r²SCAN gives Gd-doped monoclinic HfO2 (P21/c) with Gd on 6.25% of cation sites and charge-compensating vacancies on 1.56% of O sites (epitaxially strained to the (111) plane of the polar phase at 0% biaxial strain, in its own lowest-energy orientation, single Hf30Gd2O63 SQS) (remark: not checked against measurements; the monoclinic phase is strongly distorted; 4f levels left out) a calculated Eg (counting any defect levels) of 4.52 eV.
HSE06 on r2SCAN+rVV10 geometries predicts that Al-doped wurtzite Ga0.75Sc0.25N with Al on 33.3% of cation sites (cell relaxed to zero stress, single Ga20Al16Sc12N48 SQS, lowest-energy polarization inversion path found with no imposed uniformity, 48 f.u.) has a calculated Eg (at the transition state) of 3.80 eV.
DD-PBE0 on r2SCAN+rVV10 geometries predicts that rutile-structured TiO2 with Ti-site co-substitution of 2 Ga and 2 Sb per 8-f.u. supercell (lowest arrangement found, stress-free, space group Cmmm) (remark: not checked against measurements) has a calculated Eg of 3.28 eV.
r2SCAN+rVV10 predicts that ZrO2:Ba (Pca2₁, 3.12% cation-site substitution, 1.56% of O sites vacant for charge balance) ((001) film, 0% biaxial strain, one Zr31BaO63 SQS) (remark: not checked against measurements) has a calculated Eg (counting any defect levels) of 4.22 eV.
HSE06 on r2SCAN+rVV10 geometries gives the 180° domain wall on the (31-40) plane in wurtzite InN (IDB* domain wall, kink-to-kink distance 3½ cells, elementary step carried by the kinks already present) (remark: not checked against measurements; small changes of the gap are unreliable) a calculated Eg (of a single domain, on the supercell's k-mesh) of 0.72 eV, a calculated Eg (with the walls, on the supercell's k-mesh) of 0.75 eV, a valence band maximum relative to that of a single domain of 0.00 eV and a ΔEc relative to a single domain of 0.04 eV.
r2SCAN+rVV10 gives a 3-layer stack of BN in Ab Ca Ab stacking (registry given bottom first, anions in caps) (remark: not checked against measurements) a calculated Eg of 5.03 eV.
HSE gives wurtzite GaN alloyed with Ca and Zr at 16.7% and 16.7% of the cation sites, respectively (stress-free, Ga32Ca8Zr8N48 SQS supercell, one configuration) (remark: this method missed its lab check) a calculated Eg (counting any defect levels) of 2.50 eV.
HSE gives gadolinium- and fluorine-doped tetragonal HfO2 (space group P42/nmc) with Gd on 6.25% of the cation sites and F on 3.12% of the anion sites (stress-free, Hf30Gd2O62F2 SQS supercell, one configuration) (remark: not checked against measurements; the tetragonal cell is distorted, and is tetragonal only on average; 4f levels left out) a calculated Eg (counting any defect levels) of 6.21 eV.
HSE06 on r2SCAN+rVV10 geometries predicts that rutile TiO2 with 2 Y for Ti and 1 O vacancy in 8 formula units (lowest arrangement found, (110) film clamped to the lattice of IrO2, space group Cm) (remark: not checked against measurements; the rutile cell is partly reconstructed; for one orientation of the dopants) has a calculated Eg of 4.32 eV.
GGA-PBEsol predicts that rutile TiO2 with 2 Al for Ti and 1 O vacancy in 16 formula units (lowest arrangement found, (001) film at +1% biaxial strain, space group Cm) (remark: not checked against measurements; the rutile cell can't hold a distortion that may lower it) has a calculated Eg of 2.05 eV.
HSE06 on r2SCAN+rVV10 geometries gives Sb-doped monoclinic Hf0.5Zr0.5O2 (P21/c) with Sb on 12.5% of cation sites and charge-compensating vacancies on 3.12% of O sites (stress-free, Hf14Zr14Sb4O62 SQS supercell, one configuration) (remark: not checked against measurements) a calculated Eg (counting any defect levels) of 3.05 eV.
HSE06 on r2SCAN+rVV10 geometries gives rock salt GaN with Ca on 12.5% of the cation sites and compensating vacancies on 4.17% of the N sites (stress-free, one quasi-random Ga42Ca6N46 cell) (remark: this method missed its lab check) a calculated Eg (counting any defect levels) of 2.18 eV.